DFT results

r2SCAN+U run on copper(II) hexafluorosilicate [P-1, triclinic] finished: volume = 10.9 Å³ per atom